First-principles data

We ran r2SCAN+SOC on Br4PbSn in #10 and found that its valence spin splitting is 0.00 meV, its valence spin splitting coefficient α is 0.00 eV Å, its conduction spin splitting is 0.00 meV and its conduction spin splitting coefficient α is 0.00 eV Å. When NaH2AsO4·H2O in P212121 is calculated with r2SCAN+SOC, the valence spin splitting is 1 meV and the conduction spin splitting is 0.00 meV. We ran r2SCAN+SOC on Li2HfTiRh2Ge2 in P-4m2 and found that its valence spin splitting is 0.00 meV, its valence spin splitting coefficient α is 0.06 eV Å and its conduction spin splitting is 0.00 meV. When C6H5AgN2S in P212121 is calculated with r2SCAN+SOC, the valence spin splitting is 0.00 meV and the conduction spin splitting is 1 meV. We ran r2SCAN+SOC on As2K2NaTl in #72 and found that its valence spin splitting is 0.00 meV, its valence spin splitting coefficient α is 0.00 eV Å, its conduction spin splitting is 0.00 meV and its conduction spin splitting coefficient α is 0.00 eV Å. When At3InTl2 in #71 is calculated with r2SCAN+SOC, the valence spin splitting is 0.00 meV, the valence spin splitting coefficient α is 0.00 eV Å, the conduction spin splitting is 0.00 meV and the conduction spin splitting coefficient α is 0.00 eV Å. When ordered In0.5Al0.5PSe4 in #16 is calculated with r2SCAN+SOC, the valence spin splitting is 0.00 meV, the valence spin splitting coefficient α is 0.05 eV Å and the conduction spin splitting is 4 meV. When HfNa2S4Sn in #10 is calculated with r2SCAN+SOC, the valence spin splitting is 0.00 meV, the valence spin splitting coefficient α is 0.00 eV Å, the conduction spin splitting is 0.00 meV and the conduction spin splitting coefficient α is 0.00 eV Å. We ran r2SCAN+SOC on silver titanate in #15 and found that its valence spin splitting is 0.00 meV, its valence spin splitting coefficient α is 0.00 eV Å, its conduction spin splitting is 0.00 meV and its conduction spin splitting coefficient α is 0.00 eV Å. We ran r2SCAN+SOC on Na4P4Sr3 in #71 and found that its valence spin splitting is 0.00 meV, its valence spin splitting coefficient α is 0.00 eV Å, its conduction spin splitting is 0.00 meV and its conduction spin splitting coefficient α is 0.00 eV Å. When Ba2SiS4 in P21/m is calculated with r2SCAN+SOC, the valence spin splitting is 0.00 meV, the valence spin splitting coefficient α is 0.00 eV Å, the conduction spin splitting is 0.00 meV and the conduction spin splitting coefficient α is 0.00 eV Å. When K2ScSbTe4 in P2/m is calculated with r2SCAN+SOC, the valence spin splitting is 0.00 meV, the valence spin splitting coefficient α is 0.00 eV Å, the conduction spin splitting is 0.00 meV and the conduction spin splitting coefficient α is 0.00 eV Å. We ran r2SCAN+SOC on K2Ni3Te4 in #69 and found that its valence spin splitting is 0.00 meV, its valence spin splitting coefficient α is 0.00 eV Å, its conduction spin splitting is 0.00 meV and its conduction spin splitting coefficient α is 0.00 eV Å. When Cu2HfSe5Sr2 in #12 is calculated with r2SCAN+SOC, the valence spin splitting is 0.00 meV, the valence spin splitting coefficient α is 0.00 eV Å, the conduction spin splitting is 0.00 meV and the conduction spin splitting coefficient α is 0.00 eV Å. We ran r2SCAN+SOC on CCl6CsLa3 in #12 and found that its valence spin splitting is 0.00 meV, its valence spin splitting coefficient α is 0.00 eV Å, its conduction spin splitting is 0.00 meV and its conduction spin splitting coefficient α is 0.00 eV Å. We ran r2SCAN+SOC on Cs3S3Sc in #12 and found that its valence spin splitting is 0.00 meV, its valence spin splitting coefficient α is 0.00 eV Å, its conduction spin splitting is 0.00 meV and its conduction spin splitting coefficient α is 0.00 eV Å.